Calculated properties

When the acidic hydrolysis of the SiC or SiCO cluster model Si(OH)3-CH2SiH3 at its Si–C bond by H3O⁺ in the aqueous phase (1 further explicit water, etchant at 1 mol/L, dissociative path) is calculated with B3LYP-D4/C-PCM (remark: this method missed its lab check; with so few waters the separated reactants lie too high, so the etchant seems too reactive), the ΔG(lower → upper point) at T = 25 °C using the barrier-determining pair from ωB97M-V is 151.4 kJ mol⁻¹.
We ran B3LYP-D4/C-PCM on the aqueous reaction between the OH⁻ anion and Si(SiH3)3-H (a cluster analogue of silicon) that breaks the Si–H bond (plus 3 explicit H2O, etchant conc. 1 M, proceeding associatively) (remark: this method missed its lab check) and found that its ΔG(lower → upper point) at T = 25 °C using the barrier-determining pair from ωB97M-V is 85.6 kJ mol⁻¹.
When the aqueous cleavage of the Si-O bond of Si(OH)3-OAs(OH)2 (a cluster model of arsenic-doped oxide) by HF2⁻ (3 further explicit waters, etchant at 1 mol/L, associative path) is calculated with B3LYP-D4/C-PCM (remark: this method missed its lab check), the ΔG(lower → upper point) at T = 25 °C using the barrier-determining pair from ωB97M-V is 49.1 kJ mol⁻¹.
When OH⁻-induced Si–N bond scission at the Si(OH)2-NH unit of the silicon nitride model ring Si(OH)2NH(SiH2NH) in water (plus 3 explicit H2O, etchant conc. 1 M, proceeding associatively) is calculated with B3LYP-D4/C-PCM (remark: this method missed its lab check; ωB97M-V's Si-N barriers are far below those from measured etch rates), the ΔG(lower → upper point) at T = 25 °C using the barrier-determining pair from ωB97M-V is 52.9 kJ mol⁻¹.
When the aqueous cleavage of the Si-C bond of Si(OH)3-CH=CH2 (a cluster model of a low-k film, as made or after a plasma) by OH⁻ (plus 3 explicit H2O, etchant conc. 1 M, proceeding associatively) is calculated with B3LYP-D4/C-PCM (remark: this method missed its lab check; B3LYP-D4 and ωB97M-V disagree, so the saddle may be misplaced), the ΔG(lower → upper point) at T = 25 °C using the barrier-determining pair from ωB97M-V is 141.3 kJ mol⁻¹.
We ran B3LYP-D4/C-PCM on the aqueous cleavage of the Ge-Ge bond of Ge(GeH3)F2-GeH3 (a cluster model of germanium) by HF2⁻ (3 further explicit waters, etchant at 1 mol/L, associative path) (remark: this method missed its lab check; the vibrations don't confirm a saddle; B3LYP-D4 and ωB97M-V disagree, so the saddle may be misplaced; ωB97M-V's barriers for Ge and SiGe are far above those from measured etch rates) and found that its ΔG(lower → upper point) at T = 25 °C using the barrier-determining pair from ωB97M-V is 161.7 kJ mol⁻¹.
We ran B3LYP-D4/C-PCM on Si–O bond cleavage in SiF3-OSi(OSiH3)3 (a cluster model of SiO2) by F⁻ in aqueous solution (plus 3 explicit H2O, etchant conc. 1 M, proceeding associatively) (remark: this method missed its lab check) and found that its ΔG(lower → upper point) at T = 25 °C using the barrier-determining pair from ωB97M-V is 30.4 kJ mol⁻¹.
We ran B3LYP-D4/C-PCM on the oxidation of the Si–Ge bond in Si(OSiH3)(GeH3)2-GeH3 (a cluster model of native-oxide-covered SiGe) by aqueous peracetic acid (etchant conc. 1 M, single-step oxidation, 3 added explicit H₂O) (remark: this method missed its lab check; ωB97M-V's barriers for Ge and SiGe are far above those from measured etch rates) and found that its ΔG(lower → upper point) at T = 25 °C using the barrier-determining pair from ωB97M-V is 88.6 kJ mol⁻¹.
When the aqueous cleavage of the Si-F bond of Si(SiH3)3-F (a cluster model of silicon after a halogen's etch) by OH⁻ (1 further explicit water, etchant at 1 mol/L, associative path) is calculated with B3LYP-D4/C-PCM (remark: this method missed its lab check; rough, as its top isn't a saddle; with so few waters the separated reactants lie too high, so the etchant seems too reactive), the ΔG(lower → upper point) at T = 25 °C using the barrier-determining pair from ωB97M-V is 31.7 kJ mol⁻¹.
We ran B3LYP-D4/C-PCM on H3PO4-promoted Si–N hydrolysis of the silicon nitride model cluster Si(NHSiH3)(NH2)2-NHSiH3 in water (plus 3 explicit H2O, etchant conc. 1 M, proceeding associatively) (remark: this method missed its lab check; probably overstates the barrier, as another protonated group would leave first; ωB97M-V's Si-N barriers are far below those from measured etch rates) and found that its ΔG(lower → upper point) at T = 25 °C using the barrier-determining pair from ωB97M-V is 24.7 kJ mol⁻¹.
When Si-O bond breaking by aqueous NH4⁺ HF2⁻ etchant in the Si(CH3)3-OSiH3 cluster model of low-k carbon-doped oxide (explicit solvation by 3 extra waters, 1 molar etchant in preassociated form, direct channel, not via an adduct) is calculated with B3LYP-D4/C-PCM (remark: this method missed its lab check), the ΔG(lower → upper point) at T = 25 °C using the barrier-determining pair from ωB97M-V is 93.9 kJ mol⁻¹.
When the aqueous cleavage of the Si-O bond of Si(OH)2F-OSi(OH)3 (a cluster model of SiO2) by water (helped by H2PO4⁻) (3 further explicit waters, etchant at 1 mol/L, associative path) is calculated with B3LYP-D4/C-PCM (remark: this method missed its lab check), the ΔG(lower → upper point) at T = 25 °C using the barrier-determining pair from ωB97M-V is 69.7 kJ mol⁻¹.
When the aqueous InCl2(H2O)-PH2 + HBr reaction (In–P cleavage, InP cluster model) (route starting with metal binding of the new group, in 1 M pre-associated etchant with 3 extra explicit solvent waters) is calculated with B3LYP-D4/C-PCM (remark: this method missed its lab check; the metal has fewer neighbors than in many solids, so may react far more easily than its film; the metal may hold too few waters; ωB97M-V's barriers on metals are below measured ones), the ΔG(lower → upper point) at T = 25 °C using the barrier-determining pair from ωB97M-V is 37.8 kJ mol⁻¹.
We ran B3LYP-D4/C-PCM on Si–O bond cleavage in Si(OSiH3)F2-OSiH3 (SiO2 cluster model) by two HF molecules in aqueous solution (3 extra explicit H2O, [preassociated etchant] = 1 M, associative mechanism) (remark: this method missed its lab check) and found that its ΔG(lower → upper point) at T = 25 °C using the barrier-determining pair from ωB97M-V is 66.6 kJ mol⁻¹.
When the aqueous cleavage of the Al-N bond of Al(OH)2(H2O)-NHAl(OH)2(H2O) (a cluster model of AlN) by Cl⁻ (3 further explicit waters, etchant at 1 mol/L, a path on which the metal first binds the new group) is calculated with B3LYP-D4/C-PCM (remark: this method missed its lab check; the metal has fewer neighbors than in many solids, so may react far more easily than its film; the metal may hold too few waters; ωB97M-V's barriers on metals are below measured ones; forms with a further bridge, which can be much lower, were left out), the ΔG(lower → upper point) at T = 25 °C using the barrier-determining pair from ωB97M-V is 52.8 kJ mol⁻¹.
We ran B3LYP-D4/C-PCM on the aqueous cleavage of the Si-O bond of Si(OH)3-OH by acid hydrolysis with H3O⁺ (3 further explicit waters, etchant at 1 mol/L, associative path) (remark: this method missed its lab check; probably too high, as the hydronium must stay beside the bond) and found that its ΔG(lower → upper point) at T = 25 °C using the barrier-determining pair from ωB97M-V is 73.7 kJ mol⁻¹.
When the aqueous cleavage of the Si-O bond of Si(OH)2-O in the ring Si(OH)2O(Si(OH)2O)3 (a cluster model of SiO2) by F⁻ (plus 3 explicit H2O, etchant conc. 1 M, proceeding associatively) is calculated with B3LYP-D4/C-PCM (remark: this method missed its lab check), the ΔG(lower → upper point) at T = 25 °C using the barrier-determining pair from ωB97M-V is 66.0 kJ mol⁻¹.
When the Ge-O hydrolysis step in acidic wet etching of GeO2 (modeled by the GeCl3-OGeH3 cluster) with aqueous H3O⁺ (plus 3 explicit H2O, etchant conc. 1 M, proceeding associatively) is calculated with B3LYP-D4/C-PCM (remark: this method missed its lab check), the ΔG(lower → upper point) at T = 25 °C using the barrier-determining pair from ωB97M-V is 69.5 kJ mol⁻¹.
When the cleavage of the Ge–H bond in GeF3-H by aqueous HF (plus 3 explicit H2O, etchant conc. 1 M, proceeding associatively) is calculated with B3LYP-D4/C-PCM (remark: this method missed its lab check; ωB97M-V's barriers for Ge and SiGe are far above those from measured etch rates), the ΔG(lower → upper point) at T = 25 °C using the barrier-determining pair from ωB97M-V is 102.2 kJ mol⁻¹.
When the aqueous Hf(OH)2F-OHf(OH)3 + H3PO4 reaction (Hf–O cleavage, HfO2 cluster model) (with 3 extra explicit water molecules and 1 M etchant, route where the new group first attaches to the metal) is calculated with B3LYP-D4/C-PCM (remark: this method missed its lab check; the metal has fewer neighbors than in many solids, so may react far more easily than its film; the metal may hold too few waters; ωB97M-V's barriers on metals are below measured ones; forms with a further bridge, which can be much lower, were left out), the ΔG(lower → upper point) at T = 25 °C using the barrier-determining pair from ωB97M-V is 54.2 kJ mol⁻¹.
When the aqueous cleavage of the Si-B bond of SiH2(OH)-BH3⁻ (a cluster model of boron-doped silicon) by HF2⁻ (3 further explicit waters, etchant at 1 mol/L, direct path with no adduct) is calculated with B3LYP-D4/C-PCM (remark: this method missed its lab check; continuum solvation is poor at so high a charge), the ΔG(lower → upper point) at T = 25 °C using the barrier-determining pair from ωB97M-V is 102.8 kJ mol⁻¹.
When the aqueous cleavage of the Si-H bond of SiH-H on an edge of a ten-atom cage cut from silicon and capped with H, as on a (100) face (a cluster model of silicon) by HF (plus 3 explicit H2O, etchant conc. 1 M, proceeding associatively) is calculated with B3LYP-D4/C-PCM (remark: this method missed its lab check), the ΔG(lower → upper point) at T = 25 °C using the barrier-determining pair from ωB97M-V is 99.8 kJ mol⁻¹.
When the aqueous cleavage of the Si-O bond of Si(OSiH3)2(SiH3)-OSiH3 (a cluster model of silicon's native oxide) by HF with H3O⁺ (3 extra explicit H2O, [preassociated etchant] = 1 M, associative mechanism) is calculated with B3LYP-D4/C-PCM (remark: this method missed its lab check), the ΔG(lower → upper point) at T = 25 °C using the barrier-determining pair from ωB97M-V is 74.2 kJ mol⁻¹.
When H3PO4-induced Si-Br cleavage in Si(SiH3)3-Br (halogen-etched Si cluster model, aqueous) (plus 3 explicit H2O, etchant conc. 1 M, proceeding associatively) is calculated with B3LYP-D4/C-PCM (remark: this method missed its lab check; rough, as its top isn't a saddle), the ΔG(lower → upper point) at T = 25 °C using the barrier-determining pair from ωB97M-V is 47.9 kJ mol⁻¹.